{"formula": "Ca4NF5", "sg": "Immm", "xc": "r2SCAN meta-GGA", "root-mean-square displacement of Ca along one axis at 298 K [Å]": 0.083, "root-mean-square displacement of N along one axis at 298 K [Å]": 0.082, "root-mean-square displacement of F along one axis at 298 K [Å]": 0.107}
{"formula": "Ca5FeSi6O18", "sg": "P-1", "xc": "r2SCAN+U", "root-mean-square displacement of Ca along one axis at 298 K [Å]": 0.082, "root-mean-square displacement of Fe along one axis at 298 K [Å]": 0.078, "root-mean-square displacement of Si along one axis at 298 K [Å]": 0.068, "root-mean-square displacement of O along one axis at 298 K [Å]": 0.095}